compound, symmetry, case, theory, remark, result
Cs4HClBr2, P2/m, "neutral Br vacancy (site 2 of 2), 32-atom cell", r²SCAN+D3(BJ)-ATM, -, net spin magnetic moment per cell 1 Bohr magnetons; highest spin magnetic moment among all atomic sites 0.018 Bohr magnetons
AmCl3, P63/m, -, PBEsol, -, highest spin magnetic moment among all atomic sites 5.794 Bohr magnetons
Ag8Cu, C2/m, -, SevenNet-0 (machine-learned potential), -, K0 92 GPa
Eu2Sn2O7, Fd-3m, "neutral Eu vacancy, 44-atom cell", r2SCAN, -, D(E) averaged from about 0.4 eV below to about 0.4 eV above EF 0.371 states/eV per atom; spin polarization around the Fermi energy 87.81 %; net spin magnetic moment per cell 39 Bohr magnetons; highest spin magnetic moment among all atomic sites 6.035 Bohr magnetons
Fe2PVO7, -, "(010) slab, thickness ≈ 8 Å, indexed as {11-20} in the underlying hexagonal cell, S substituted for the outermost O", r2SCAN, -, ionization energy 5.53 eV
ZrNbMn4, P-3m1, -, PBEsol, -, C13 166.8 GPa; C33 338.6 GPa; C44 56.14 GPa; highest spin magnetic moment among all atomic sites 0.429 Bohr magnetons; VRH Poisson's ratio 0.381; longitudinal wave velocity of the polycrystalline aggregate 5.963 km s⁻¹
TiNi3Al4(100) surface, I4/mmm, 9.7 Å thick layer, PBEsol, -, E_vac − EF 4.56 eV
Ru3Ga2Al, -, "(010) slab, thickness ≈ 13 Å, indexed as {110} in the underlying cubic cell, Ge substituted for the outermost Ga", r2SCAN, -, D(E) averaged from about 0.2 eV below to about 0.2 eV above EF 0.753 states/eV per atom
W4Cr5, I4/mmm, -, MACE-MPA-0 (machine-learned potential), -, volume 13.9 Å³ per atom
Ge2STe(010) surface, P21/m, 10.0 Å thick layer, MVS, -, CBM depth below vacuum 4.05 eV
La3PdSn3Ge2, P-62m, "(10-10) surface, 19.8 Å film", r²SCAN+SOC, "doubtful: the cells may differ in a second way, such as a distortion that only some of them made, so their differences needn't come from the stated change", D(E) averaged from about 0.2 eV below to about 0.2 eV above EF 0.404 states/eV per atom
Na2LiIrCl6, R3, "neutral V_Ir, 40-site supercell, all Δμ = 0 relative to the elemental phases", PET-OMat-S (machine-learned potential), -, energy of formation 2.79 eV
Ti3Zn3N, Fd-3m, "Cu_Zn (12-fold site), on 1 of 12 sublattice sites", PBEsol, -, D(E) averaged from about 0.4 eV below to about 0.4 eV above EF 0.727 states/eV per atom
K2MnH6, Fm-3m, "Re_Mn, on 1 of 4 sublattice sites", LAK, -, net spin magnetic moment per cell 10 Bohr magnetons; highest spin magnetic moment among all atomic sites 3.194 Bohr magnetons
Ca3Sn, P63/mmc, -, optB88-vdW, doubtful: it includes the strain energy of another functional's geometry, formation energy from the elements -0.48 eV atom⁻¹
4Hb-TaSe2, P63/mmc, "C_Se (site 2 of 2), on 1 of 24 sublattice sites", r²SCAN+D3(BJ), -, ΔE_sub 2.91 eV